Computed values

With r²SCAN+rVV10, we obtain for Ag₂Cd₅In₄Se₁₂ (I4̄) an effective hole mass mh* along the direction of largest mass of 2.43 m_e, a splitting between the top two valence bands at the VBM of 0.00 eV, a minimum interband spacing to the next-higher band over near-edge electron states of 1.30 eV, a closest approach in energy of the top valence band to the next lower band around the VBM of 0.00 eV, an absolute CBM offset between spin channels of 0.00 eV and an energy separation between the VBM and the opposite-spin valence band edge of 0.00 eV.
Calculations on magnesium orthostannate (Cmmm) with DFT-r2SCAN (remark: or more) yield an effective hole mass mh* along the direction of largest mass of 50 m_e.
With DFT-r2SCAN, we obtain for InS (C2/m) an effective hole mass mh* along the direction of largest mass of 1.60 m_e, a valence-band DOS effective mass of 1.23 m_e, a splitting between the top two valence bands at the VBM of 0.75 eV and a closest approach in energy of the top valence band to the next lower band around the VBM of 0.20 eV.
Calculations on KInO₂ (R3̄m) with DFT-r2SCAN yield an effective hole mass mh* along the direction of largest mass of 5.65 m_e, a splitting between the top two valence bands at the VBM of 0.14 eV, a minimum interband spacing to the next-higher band over near-edge electron states of 3.68 eV, a closest approach in energy of the top valence band to the next lower band around the VBM of 0.00 eV, an absolute CBM offset between spin channels of 0.00 eV and an energy separation between the VBM and the opposite-spin valence band edge of 0.00 eV.
With DFT-r2SCAN, we obtain for LaAgO₂ (I4₁/amd) an effective hole mass mh* along the direction of largest mass of 16.46 m_e, a splitting between the top two valence bands at the VBM of 0.18 eV, a minimum interband spacing to the next-higher band over near-edge electron states of 2.74 eV and a closest approach in energy of the top valence band to the next lower band around the VBM of 0.00 eV.
With DFT-r2SCAN, we obtain for RaBaSn2O6 (P-6m2) an effective hole mass mh* along the direction of largest mass of 13.67 m_e, a splitting between the top two valence bands at the VBM of 0.08 eV, a minimum interband spacing to the next-higher band over near-edge electron states of 0.73 eV, a closest approach in energy of the top valence band to the next lower band around the VBM of 0.00 eV, an absolute CBM offset between spin channels of 0.00 eV and an energy separation between the VBM and the opposite-spin valence band edge of 0.00 eV.
With r²SCAN+rVV10, we obtain for Ga₂GeTe (I4̄2d) an effective hole mass mh* along the direction of largest mass of 0.36 m_e, a splitting between the top two valence bands at the VBM of 0.00 eV, a minimum interband spacing to the next-higher band over near-edge electron states of 0.42 eV, a closest approach in energy of the top valence band to the next lower band around the VBM of 0.00 eV and a max(⟨me*⟩, ⟨mh*⟩) of 0.31 m_e.
Calculations on NaMgSb (Pnma) with r²SCAN+rVV10 yield an effective hole mass mh* along the direction of largest mass of 2.24 m_e, a splitting between the top two valence bands at the VBM of 0.19 eV, a minimum interband spacing to the next-higher band over near-edge electron states of 0.00 eV, a closest approach in energy of the top valence band to the next lower band around the VBM of 0.02 eV and a max(⟨me*⟩, ⟨mh*⟩) of 0.59 m_e.
Calculations on Tl₂BaW₂O₈ (R3̄m) with DFT-r2SCAN yield an effective hole mass mh* along the direction of largest mass of 2.54 m_e, a splitting between the top two valence bands at the VBM of 0.77 eV, a minimum interband spacing to the next-higher band over near-edge electron states of 0.23 eV and a closest approach in energy of the top valence band to the next lower band around the VBM of 0.51 eV.
With r²SCAN+rVV10, we obtain for InTeI (R3m) an effective hole mass mh* along the direction of largest mass of 2.29 m_e, a splitting between the top two valence bands at the VBM of 0.00 eV, a minimum interband spacing to the next-higher band over near-edge electron states of 1.49 eV and a closest approach in energy of the top valence band to the next lower band around the VBM of 0.00 eV.
Calculations on sulvanite-type Cu3TaSe4 (P-43m) with DFT-r2SCAN yield an effective hole mass mh* along the direction of largest mass of 0.826 m_e and a splitting between the top two valence bands at the VBM of 0.00 eV.
Calculations on BaZnTe2O7 (Ama2) with DFT-r2SCAN yield an effective hole mass mh* along the direction of largest mass of 26 m_e, a splitting between the top two valence bands at the VBM of 0.08 eV, a smallest vertical energy difference between the electron band and the next band near the CB edge of 0.68 eV, a closest approach in energy of the top valence band to the next lower band around the VBM of 0.00 eV, an absolute CBM offset between spin channels of 0.00 eV and an energy separation between the VBM and the opposite-spin valence band edge of 0.00 eV.
With r²SCAN+rVV10, we obtain for AlGe2HTe (P3m1) (remark: or more) an effective hole mass mh* along the direction of largest mass of 50 m_e.
With DFT-r2SCAN, we obtain for LiBiO2 (C2/c) an effective hole mass mh* along the direction of largest mass of 4.56 m_e, a splitting between the top two valence bands at the VBM of 0.18 eV, a minimum interband spacing to the next-higher band over near-edge electron states of 0.01 eV, a closest approach in energy of the top valence band to the next lower band around the VBM of 0.00 eV, an absolute CBM offset between spin channels of 0.00 eV and an energy separation between the VBM and the opposite-spin valence band edge of 0.00 eV.
Calculations on YCuTe₂ (P3m1) with r²SCAN+rVV10 yield an effective hole mass mh* along the direction of largest mass of 0.60 m_e, a splitting between the top two valence bands at the VBM of 0.02 eV, a minimum interband spacing to the next-higher band over near-edge electron states of 1.68 eV, a closest approach in energy of the top valence band to the next lower band around the VBM of 0.00 eV and a limited electron density-of-states effective mass of 1.57 m_e.
With DFT-r2SCAN, we obtain for ordered CrSe₀.₅S₀.₅ (C2) an effective hole mass mh* along the direction of largest mass of 2.31 m_e, a splitting between the top two valence bands at the VBM of 0.23 eV, a minimum interband spacing to the next-higher band over near-edge electron states of 0.41 eV and a closest approach in energy of the top valence band to the next lower band around the VBM of 0.06 eV.
Calculations on TlAgMgCl₆ (P312) with DFT-r2SCAN yield an effective hole mass mh* along the direction of largest mass of 2.98 m_e, a splitting between the top two valence bands at the VBM of 0.00 eV, a minimum interband spacing to the next-higher band over near-edge electron states of 3.57 eV, a closest approach in energy of the top valence band to the next lower band around the VBM of 0.00 eV and a mean intralayer effective mass of holes with the r²SCAN functional of 2.98 m_e.
With DFT-r2SCAN, we obtain for LiAl₇Si₂N₁₀ (Pca2₁) (remark: or more) an effective hole mass mh* along the direction of largest mass of 50 m_e.
With r²SCAN+rVV10, we obtain for ordered AgIn₀.₅Al₀.₅Te₂ (I4̄) an effective hole mass mh* along the direction of largest mass of 0.67 m_e, a splitting between the top two valence bands at the VBM of 0.10 eV, a minimum interband spacing to the next-higher band over near-edge electron states of 1.16 eV, a closest approach in energy of the top valence band to the next lower band around the VBM of 0.03 eV, an absolute CBM offset between spin channels of 0.00 eV and an energy separation between the VBM and the opposite-spin valence band edge of 0.00 eV.
Calculations on BaCuSi2P3 (P21/m) with r²SCAN+rVV10 yield an effective hole mass mh* along the direction of largest mass of 2.58 m_e, a splitting between the top two valence bands at the VBM of 0.88 eV, a minimum interband spacing to the next-higher band over near-edge electron states of 0.59 eV, a closest approach in energy of the top valence band to the next lower band around the VBM of 0.67 eV, a max(⟨me*⟩, ⟨mh*⟩) of 0.60 m_e and an electron–hole directional contrast of 5.2.
Calculations on rubidium orthovanadate (I4̄2m) with DFT-r2SCAN (remark: or more) yield an effective hole mass mh* along the direction of largest mass of 50 m_e.
With r²SCAN+rVV10, we obtain for ordered Sn₀.₅Ge₀.₅Se (Pmc2₁) an effective hole mass mh* along the direction of largest mass of 0.65 m_e, a splitting between the top two valence bands at the VBM of 0.37 eV, a minimum interband spacing to the next-higher band over near-edge electron states of 0.31 eV, a closest approach in energy of the top valence band to the next lower band around the VBM of 0.09 eV, an absolute CBM offset between spin channels of 0.00 eV and an energy separation between the VBM and the opposite-spin valence band edge of 0.00 eV.
With DFT-r2SCAN, we obtain for TbCrSe3 (Pnma) an effective hole mass mh* along the direction of largest mass of 1.61 m_e, a splitting between the top two valence bands at the VBM of 0.47 eV, a minimum interband spacing to the next-higher band over near-edge electron states of 0.21 eV, a closest approach in energy of the top valence band to the next lower band around the VBM of 0.21 eV, an absolute CBM offset between spin channels of 0.00 eV and an energy separation between the VBM and the opposite-spin valence band edge of 0.00 eV.
Calculations on scandium triiodide (P6₃/mmc) with r²SCAN+rVV10 yield an effective hole mass mh* along the direction of largest mass of 7.38 m_e, a splitting between the top two valence bands at the VBM of 0.81 eV, a minimum interband spacing to the next-higher band over near-edge electron states of 0.07 eV, a closest approach in energy of the top valence band to the next lower band around the VBM of 0.18 eV, a largest effective mass of either carrier type along any direction of 7.38 m_e and a greater of the density-of-states masses mde and mdh of 2.20 m_e.